First-principles data

RaMgC2O6 (R-3m)
functional: HSE06
computed bandgap energy: 6.1 eV

CuBa2O2I2 (I4/mmm)
functional: HSE06
computed bandgap energy: 1.6 eV

Re3UCs2O12 (R-3m)
functional: r2SCAN+U
formation enthalpy: -2.2 eV/atom

Mn4ScAs2 (P42/mnm)
functional: r²SCAN
g(E_F): 0.48 per eV per atom

In2MgLa3 (P-3m1)
functional: r²SCAN
N_5d(E_F) of La in states/(eV·La atom): 1.02
N_4f(E_F) of La in states/(eV·La atom): 0.082
N_5s(E_F) of In in states/(eV·In atom): 0.033
N_5p(E_F) of In in states/(eV·In atom): 0.29

PbCuHo (P63/mmc)
functional: r²SCAN
plasma frequency ω_p: 3.17 eV
rms electron group velocity at E_F: 5.41 ×10⁵ m/s
ρλ: 28.6 ×10⁻¹⁶ Ω m²
minimum plasma frequency: 2.28 eV
largest principal value of ω_p: 3.54 eV
electrical resistivity times electron mean free path (ρ·λ) for transport along the best axis: 24.8 ×10⁻¹⁶ Ω m²

MoInO4 (C2/c)
functional: r2SCAN+U
largest local spin moment inside an integration sphere: 0.50 μB

HfRuGa (P-62m)
functional: r²SCAN
mean Bader basin volume V_Bader of Hf: 13.4 Å³
mean Bader basin volume V_Bader of Ru: 19.7 Å³
mean Bader basin volume V_Bader of Ga: 15.2 Å³

Rh5Mg (Cm)
functional: r²SCAN
plasma frequency ω_p: 4.10 eV
rms electron group velocity at E_F: 2.77 ×10⁵ m/s
ρλ: 9.24 ×10⁻¹⁶ Ω m²
minimum plasma frequency: 2.78 eV
largest principal value of ω_p: 5.61 eV
electrical resistivity times electron mean free path (ρ·λ) for transport along the best axis: 5.51 ×10⁻¹⁶ Ω m²

MnLaFrTe3 (Cmcm)
functional: r2SCAN+rVV10
V_zz at the Fr nucleus: 6.72 ×10²¹ V/m²
asymmetry parameter η of the Fr EFG tensor: 0.52
V_zz at the La nucleus: 4.09 ×10²¹ V/m²
asymmetry parameter η of the La EFG tensor: 0.10
La NQCC (absolute value): 20.4 MHz
highest NQR transition frequency for La: 4.36 MHz

Al2Pd4Sr3 (C2/m)
functional: r²SCAN
elastic shear modulus: 24.0 GPa
modulus of elasticity: 63.6 GPa
Poisson ratio: 0.32
ρ: 5.82 g/cm^3
bulk modulus: 58.9 GPa
universal anisotropy index (5G_V/G_R + K_V/K_R − 6): 0.29

Ca3Ni2Ge4 (C2/m)
functional: r²SCAN
plasma frequency ω_p: 3.88 eV
rms electron group velocity at E_F: 5.51 ×10⁵ m/s
ρλ: 19.3 ×10⁻¹⁶ Ω m²
minimum plasma frequency: 1.68 eV
largest principal value of ω_p: 5.25 eV
electrical resistivity times electron mean free path (ρ·λ) for transport along the best axis: 11.1 ×10⁻¹⁶ Ω m²